Calculated properties

HSE06 predicts that Bi on Si's site next to a vacancy of Si in diamond cubic Si in Fd-3m (charge +1, spin 1, about Cs symmetry, nucleus: Si with 3 Si at 2.34 to 2.35 Å, with the most spin, mean of 2 alike) (remark: the ground state is unsure; the isotropic part lacks core polarization) has a weakest principal silicon-29 hyperfine coupling of -99.9 MHz, a ²⁹Si hyperfine parameter A2 (principal values ordered by magnitude) of -100 MHz and a largest-magnitude principal component of A(²⁹Si) of -173 MHz. HSE06 gives the chlorine-nitrogen pair (Cl_C–Nᵢ) in 4H-SiC (4H polytype, charge -1, spin 1/2, on the hexagonal site of C, about Cs symmetry, nucleus: Si with 3 C at 1.90 Å, 1 Cl at 1.94 Å and 3 Si at 2.51 Å, with the most spin) (remark: the isotropic part lacks core polarization) a weakest principal silicon-29 hyperfine coupling of -348 MHz, a ²⁹Si hyperfine parameter A2 (principal values ordered by magnitude) of -348 MHz and a largest-magnitude principal component of A(²⁹Si) of -437 MHz.